formula & system & functional & remark & result \\
\hline
amorphous InGaZnO4 cooled from the melt at 270 K/ps & O atom (bonded to 2 In and 1 Ga at 1.84 to 2.17 Å), quenched structure 1, no defects & HSE06 on r²SCAN geometries & such values missed their lab check; a learned potential made the glass & ¹⁷O NMR quadrupolar coupling parameter C_Q 6.40 MHz \\
amorphous In-Ga-Zn-O (In:Ga:Zn = 2:1:1) & O atom (bonded to 2 In and 2 Zn; 3.09 Å from the defect) at an O vacancy holding one H (charge -1; as H on metal; the missing O was bonded to 2 In and 2 Zn; nearest metals Zn at 1.5 Å, In at 2.1 Å, In at 2.2 Å, Zn at 2.4 Å and In at 3.4 Å) & DFT-r2SCAN & such values missed their lab check; a learned potential made the glass; it may ionize in a larger cell; metals trap two of the electrons, and in HSE06 such forms are almost never as stable as charge +1 & ¹⁷O NMR quadrupolar coupling parameter C_Q -2.18 MHz; EFG asymmetry parameter η 0.77 \\